DFT results

## rutile GeO2:Ta (P42/mnm) with Ta_Ge on 2.08% of Ge sites, 7.5×10²⁰ cm⁻³, neutral dopants arranged periodically, fixed undoped r2SCAN cell, without spin-orbit interaction
LAK on r²SCAN geometries results
remark: not checked against measurements; dopant states pin the Fermi level, so the carrier count is an estimate
band-center energy of the second-lowest Ta d level in the majority-spin conduction band, referenced to the VBM: 4.86 eV
lower band edge of the next-to-lowest majority-spin Ta d level inside the conduction band, above EV: 4.81 eV
top of the second-lowest spin-majority Ta d sub-band lying in the conduction band relative to the valence band maximum: 4.91 eV
electron occupancy of the next-to-lowest majority-spin Ta d level lying in the conduction band: 0.0 %
second-lowest majority-spin Ta d conduction-band level weight on Ta: 61 %